Simulation summary

orthorhombic BaCeCuSeS₂ (Cmcm) was studied in r²SCAN+rVV10 shifted to the HSE06 gap, where its refractive index along the a axis at 589 nm equals 2.40, its index of refraction for b-polarized light (589 nm) equals 2.30 and its real part of the refractive index for E ∥ c at 589 nm equals 2.40.